Simulation summary

Calculations on LiIrIn2 [Fm-3m] with LAK (remark: not checked against measurements) yield a product ρλ of resistivity and mean free path (constant mean free path) of 9.77 ×10⁻¹⁶ Ω m².
With optB88-vdW//r²SCAN+rVV10, we obtain for the reaction [C4H9S]* + MoCp2H2 → H* + [C4H9S]MoH(C5H5)2 (MoCp2H2 = bis(cyclopentadienyl)dihydridomolybdenum) at a full inhibitor layer of butanethiol (bound by BuSH → C4H9S* + ½ H2; 5.9 per nm²) on clean (110) facet of Mo (simulation cell cross-section 1.54 nm²) (remark: not checked against measurements; a higher saddle may lie on the way; other bonds change too; the top may be a constrained point on the way into the layer) a transition-state energy (relative to the separated reactants) of 5.08 eV.
With DFT-r2SCAN, we obtain for an In atom (bonded to 5 O; to 6 O without the defect; 2.28 Å from the defect) at an O vacancy (charge 0; the missing O was bonded to 4 In; nearest metals In at 1.9 Å, In at 2.1 Å, In at 2.3 Å, In at 3.0 Å and Ga at 3.2 Å) in In-Ga-O in the amorphous phase (In:Ga at. ratio 3:1) (remark: not checked against measurements; a learned potential made the glass; it may ionize in a larger cell; with the core hole its sign may differ) an initial-state In 1s binding-energy shift (relative to its element's mean in the defect-free film) of -0.51 eV and an initial-state In 1s binding-energy shift (relative to the same atom without the defect) of 0.28 eV.
Calculations on perovskite SrTiO3 with 1 Hf for Ti in 4 formula units ((111) film clamped to the lattice of SrRuO3, space group P1) with r²SCAN+rVV10 (remark: not checked against measurements; for one orientation of the dopants) yield a share of O in the valence band edge of 0.98 and a share of Ti in the conduction band edge of 0.95.
With ωB97M-V//ωB97X-D3(BJ), we obtain for the gas-phase dissociation YMeCl2⁻ → YCl2⁻ + CH3 (remark: not checked against measurements) a dissociation energy at 0 K of 2.51 eV.
With DFT-r2SCAN, we obtain for the titanium–nitrogen complex (Ti_Hf–N_i) in monoclinic hafnium oxide [P21/c, No. 14] (charge +3, C1 symmetry, local vibrational mode: the highest of 2) (remark: the structure may be metastable in r2SCAN) a share of the mode's kinetic energy (on the defect's N) of 0.71, a share of the mode's kinetic energy (on an O 1.40 Å from the defect's N) of 0.13, a share of the mode's kinetic energy (on an O 1.44 Å from the defect's N) of 0.08 and a share of the mode's kinetic energy (on an O 1.43 Å from the defect's N) of 0.07.
With r²SCAN+rVV10//rev-vdW-DF2, we obtain for the reaction 17/3 NiAl(s) + NiCp(NO)(g) → 4/3 Ni5Al3(s) + 1/3 Al2O3(s) + AlN(s) + 15/4 C(s) + 5/4 CH4(g) (remark: this method missed its lab check, putting depositions too far uphill) an electronic reaction energy of -9.83 eV, a reaction free energy with each gas at 1 bar (200 °C) of -9.46 eV, a reaction free energy with each gas at 1 bar (300 °C) of -9.38 eV and a reaction free energy with each gas at 1 bar (400 °C) of -9.30 eV.
Calculations on a freestanding ZrO2 membrane with (101) faces and 8 cation layers, derived from the polar oIII polymorph (Pca2_1) (c as polar axis, positive polar surface functionalized with OH⁻ and negative one with H⁺, areal density 2 per 37 Å² each) with r²SCAN on r²SCAN+rVV10 geometries (remark: not checked against measurements) yield an energy of the crystal that it was cut from relative to the bulk monoclinic (P21/c) phase of 50.0 meV per cation.
Calculations on a Ga atom (in C2H5Ga; bonded to C, and to 2 Ni of the surface) of reacted GaEt3 (split into C2H5Ga (on Ni) and 2 × C2H5 (on Si)) on clean (010) face of orthorhombic NiSi (Pnma, shortest axis b) (surface concentration Γ = 0.89 nm⁻²) with r²SCAN ΔSCF on r²SCAN+rVV10 geometries (remark: not checked against measurements; the thin slab distorts; the surface is metastable, as it has a lower form; other products may be lower) yield a core-level Ga 2p3/2 binding-energy shift (relative to Ga bonded to 3 C in gaseous GaEt3, after adding the adsorbate-free surface's work function) of -1.42 eV, an initial-state part of the Ga 2p3/2 shift (relative to Ga bonded to 3 C in gaseous GaEt3, after adding the adsorbate-free surface's work function) of 1.76 eV and a final-state (screening) part of the Ga 2p3/2 shift (relative to Ga bonded to 3 C in gaseous GaEt3, after adding the adsorbate-free surface's work function) of -3.18 eV.
Calculations on solid Hf(C11H19O2)4 (C11H19O2 has SMILES CC(C)C(=O)C=C([O-])CC(C)(C)C) (crystal of discrete molecules packed in C2/c, 2 f.u. in the primitive cell) with rev-vdW-DF2 yield a mean Hf-O bond length of 2.177 Å, a shortest intermolecular H-H contact of 2.26 Å, a shortest intermolecular C-H contact of 2.90 Å and a shortest intermolecular C-C contact of 3.58 Å.
Calculations on the ligand transfer F* + AlCl(CH3)2 → Cl* + AlF(CH3)2, which hands Cl to the added Hf atom (originally bonded to 6 F) on HfF4(100) with one added HfF4 unit (1.52 nm² cell) with r²SCAN+rVV10 yield a zero-point correction to the activation barrier (from the adsorbed state) of 0.00 eV, a zero-point correction to the transition-state energy (relative to the separated reactants) of 0.05 eV, a zero-point correction to the adsorption energy before reaction of 0.06 eV and a zero-point correction to the reaction energy (from the separated reactants to the separated products) of 0.00 eV.
Calculations on the Y–Tc pair (neutral atoms, isolated) (spin treatment: unrestricted, state: lowest found) with scalar-relativistic r²SCAN yield an expectation value of S² (1.3 Å apart) of 0.00, an expectation value of S² (1.4 Å apart) of 0.00, an expectation value of S² (1.5 Å apart) of 0.00, an expectation value of S² (1.6 Å apart) of 0.00, an expectation value of S² (1.8 Å apart) of 2.01 and an expectation value of S² (2 Å apart) of 2.03.